Simulation summary

C20H10F2N2O2 (P-1, No. 2) / r2SCAN+rVV10 / ΔH_f: -0.1 eV atom⁻¹
C12H14CdCl2N2 (P2_1/c, No. 14) / r2SCAN+rVV10 / ΔH_f: -0.2 eV atom⁻¹
tetraborane (P2_1/c, No. 14) / r2SCAN+rVV10 / ΔH_f: -0.1 eV atom⁻¹
C21H21ClSn (R3, No. 146) / r2SCAN+rVV10 / ΔH_f: 0.0 eV atom⁻¹
SrCa2YAu4 (R-3m, No. 166) / r2SCAN / ΔH_f: -0.8 eV atom⁻¹
PuPt4Ag (F-43m, No. 216) / r2SCAN / ΔH_f: -0.7 eV atom⁻¹
KTlAgCl6 (C2, No. 5) / r2SCAN+rVV10 / ΔH_f: -1.1 eV atom⁻¹
RbNaSc2Cl8 (R-3) / r2SCAN+rVV10 / ΔH_f: -2.3 eV atom⁻¹